DFT results

r²SCAN-D4/SMD//B3LYP-D4 with no outer waters run on aqueous conversion of [Sb(SO4)(OH)(H2O)2] (seesaw, singlet, ligand bound by 1 sulfuryl O) to [Sb(SO4)(OH)(H2O)] (seesaw, singlet, ligand bound by 2 sulfuryl O), balanced by liquid water; ligand, in any protonation state: sulfate (remark: not checked against measurements) finished: standard Gibbs energy change at 25 °C = -1.0 kJ/mol
r²SCAN-D4/SMD//B3LYP-D4 run on Si–N bond-breaking reaction between OH⁻ and a cluster mimicking silicon nitride (Si(NH2)2F-NH2) under aqueous conditions, with 3 extra explicit water molecules and 1 M etchant, via an associative route (remark: this method missed its lab check; in ωB97M-V/SMD it lies below a neighboring minimum, so is no barrier from that side) finished: Gibbs energy of the third transition state relative to the separated reactants (H transfer, 25 °C) = -16.6 kJ/mol, Gibbs energy of the fourth transition state relative to the separated reactants (Si-N breaks, 25 °C) = -12.6 kJ/mol